Calculated properties

Compound; Space group; System; Method; Remark; Result
zirconium sulfide ZrS₂; P2₁/c; -; PBEsol; -; directionally averaged hole effective mass (harmonic mean) 0.430 m_e
In₆TeS₅; -; two-dimensional structure, +1.5% uniaxial strain along the shortest lattice vector, other dimensions fixed; PBEsol; doubtful; directionally averaged hole effective mass (harmonic mean) 4.564 m_e
I-AuBr; I4₁/amd; ε_biax = +3% in the (001) plane, all other strains zero; optB88-vdW; -; "directionally averaged hole effective mass (harmonic mean) 0.591 m_e; total energy per atom referenced to zero strain 5.270 meV/atom; mean in-plane stress σ_∥ (positive = tensile) 0.888 GPa"
ordered Sr₀.₅Ca₀.₅TiO₃; P4mm; with the lattice vectors of SrPbTi₂O₆; PW91; -; directionally averaged hole effective mass (harmonic mean) 1.462 m_e